We ran PBEsol on HSE06 geometries on the As_Al defect in α-Al₂O₃ in R3̄c (charge -1, spin 1/2, about C3 symmetry, nucleus: O with 3 Al at 1.82 to 1.92 Å and 1 As at 1.98 Å, 1.98 Å from the atom with the most spin, mean of 3 alike) and found that its a_iso(¹⁷O) is 1.47 MHz, its axial component of the ¹⁷O hyperfine tensor, (A∥ − A_iso)/2 is -4.71 MHz, its nuclear quadrupole coupling constant of ¹⁷O is 1.62 MHz and its atomic spin population (Voronoi partitioning) is 0.032 electrons.
We ran r²SCAN on HSE06 geometries on the Zn_Si defect in alpha-quartz SiO₂ (charge -1, spin 1/2, about C2 symmetry, nucleus: O with 2 Si at 1.60 to 1.62 Å, 2.59 Å from the atom with the most spin, mean of 2 alike) (remark: in a test radical the isotropic part was over 25% off the all-electron value) and found that its a_iso(¹⁷O) is -6.87 MHz and its axial component of the ¹⁷O hyperfine tensor, (A∥ − A_iso)/2 is -2.29 MHz.
When the (Sn_Hf–V_O) defect complex in m-HfO₂ (charge +1, spin 1/2, on the O site with 3 Hf at a mean 2.08 Å, about C1 symmetry, nucleus: O with 3 Hf at 2.12 to 2.23 Å and 1 Sn at 2.27 Å, 2.27 Å from the atom with the most spin) is calculated with HSE06 (remark: this charge is never the stable one), the a_iso(¹⁷O) is -38.4 MHz, the axial component of the ¹⁷O hyperfine tensor, (A∥ − A_iso)/2 is -6.91 MHz, the nuclear quadrupole coupling constant of ¹⁷O is -1.96 MHz, the quadrupole asymmetry parameter is 0.28, the atomic spin population (Voronoi partitioning) is 0.053 electrons and the integrated s spin density inside the atomic PAW sphere is 0.004 electrons.
When the Rh_Ga defect in InGaZnO₄ in P2/m (Ga and Zn ordered in rows, charge +1, spin 1/2, about Cs symmetry, nucleus: O with 1 Rh at 1.99 Å and 3 In at 2.22 to 2.28 Å, 1.99 Å from the atom with the most spin) is calculated with r²SCAN on HSE06 geometries (remark: in a test radical the isotropic part was over 25% off the all-electron value), the a_iso(¹⁷O) is -2.32 MHz and the axial component of the ¹⁷O hyperfine tensor, (A∥ − A_iso)/2 is -1.83 MHz.
We ran DD-PBE0 on HSE06 geometries on La on Zr's site in monoclinic ZrO2 in P21/c (charge +1, spin 1, about C1 symmetry, nucleus: O with 2 Zr at 2.05 to 2.24 Å, 1 O at 2.29 Å and 1 La at 2.36 Å, with the most spin, mean of 2 alike) (remark: a lower, rearranged state exists) and found that its a_iso(¹⁷O) is -27.8 MHz, its axial component of the ¹⁷O hyperfine tensor, (A∥ − A_iso)/2 is -39.4 MHz, its nuclear quadrupole coupling constant of ¹⁷O is -8.35 MHz and its atomic spin population (Voronoi partitioning) is 0.492 electrons.